Calculations on HfTiN in Cmmm with r2SCAN+DMFT at 600 K with no U on the anions yield a DMFT optical spectral weight below 0.5 eV relative to band theory of 98 %, a DMFT luminous transmittance of a 10 nm thick film of 28.7 %, a solar absorptivity of the planar metal surface from dynamical mean-field theory of 48 %, an α(633 nm) from DMFT of 52.1 per μm, a DMFT-calculated reflectivity R at λ = 633 nm of 48 % and a PM-phase bandgap Eg in the DMFT calculation of optical spectra of 0.0 eV.

Calculations on Ti8N5 in P-4m2, No. 115 with r2SCAN+DMFT at 600 K with no U on the anions yield a DMFT optical spectral weight below 0.5 eV relative to band theory of 96 %, a light transmittance τv (metal film, thickness 10 nm, DMFT) of 27 %, a solar absorptance αs of a planar surface (DMFT) of 41 %, an α(5000 nm) from DMFT of 29.1 per μm, a DMFT-calculated reflectivity R at λ = 5000 nm of 86 % and a PM-phase bandgap Eg in the DMFT calculation of optical spectra of 0.0 eV.

With r2SCAN+DMFT at 600 K with no U on the anions, we obtain for ScTi2N3 in Immm, No. 71 a DMFT optical spectral weight below 0.5 eV relative to band theory of 95 %, a light transmittance τv (metal film, thickness 10 nm, DMFT) of 79 %, a solar absorptance αs of a planar surface (DMFT) of 36.9 %, an α(5000 nm) from DMFT of 57.2 per μm, a DMFT-calculated reflectivity R at λ = 5000 nm of 96 % and a PM-phase bandgap Eg in the DMFT calculation of optical spectra of 0.0 eV.

With r2SCAN+DMFT at 600 K with no U on the anions, we obtain for Ba3Ru2TaO9 in P6_3/mmc, No. 194 a DMFT optical spectral weight below 0.5 eV relative to band theory of 100 %, a DMFT luminous transmittance of a 10 nm thick film of 83.9 % and a PM-phase bandgap Eg in the DMFT calculation of optical spectra of 0.0 eV.